- CuPdSbS3 (P212121): HSE06 computed band gap E_g 1.34 eV
- Nb₂Ta₂SrO₆ (P4/mmm, no. 123): r2SCAN computed electronic band gap E_g with SOC included 0.00 eV
- VCs₄Te₄ (P4₂/nmc, no. 137): r2SCAN+rVV10 average QTAIM atomic volume of Cs 43.2 Å3, average QTAIM atomic volume of V 13.1 Å3, average QTAIM atomic volume of Te 59.4 Å3
- SrMoP₂O₈ (P1̄, no. 2): r2SCAN+U enthalpy of formation -2.57 eV/atom
- NiIr3 (I4/mmm), 193Ir Mössbauer spectrum: r2SCAN average Mössbauer isomer shift (IS) referenced to iridium metal 0.34 mm/s
- Ga₄PtPd₃Sr₂ (P4̄m2, no. 115): r2SCAN mean atomic volume 19.9 A^3/atom
- RhCoBaAs₂ (I4̄m2, no. 119): r2SCAN net magnetization 0.00 μB/atom
- Na2TlAg3Br6 (C2/m): r2SCAN+rVV10 average Bader charge of Na 0.88 e, average Bader charge of Tl 0.63 e, average Bader charge of Ag 0.53 e, average Bader charge of Br -0.66 e
- C₁₃H₉BrN₂ (P1̄, no. 2): r2SCAN+rVV10 C45 -0.1 GPa, C46 -0.2 GPa, C56 0.6 GPa
- Cu₂RhMg₆ (P3̄m1, no. 164): r2SCAN interband ε_2 at 3 eV 6.9, interband ε_2 at 5 eV 3.3
- HfSe₄Br₂Cl₄ (P1̄, no. 2): HSE06 computed E_g (direct) 2.00 eV, computed electronic band gap E_g with SOC included 1.93 eV, computed minimum vertical band gap in the presence of SOC 1.99 eV
- RaNa₂Cl₄ (Cmcm, no. 63): r2SCAN+rVV10 computed minimum vertical band gap in the presence of SOC 5.62 eV